DFT results

| Formula | Case | Theory | Remark | Mean Born effective charge of Sb along a [e] | Mean Born effective charge of Sb along b [e] | Mean Born effective charge of Sb along c [e] | Mean Born effective charge of O along a [e] | Mean Born effective charge of O along b [e] | Mean Born effective charge of O along c [e] |
|---|---|---|---|---|---|---|---|---|---|
| anatase TiO₂ co-doped with 2 Mg and 4 Sb on Ti sites per 12 formula units | most stable ordering identified (P-1), optimized at zero stress, undistorted anatase axes labeled so that a ≤ b | PBEsol on r2SCAN+rVV10 geometries | not checked against measurements | 5.51 | 4.94 | 4.92 | -2.40 | -2.47 | -2.29 |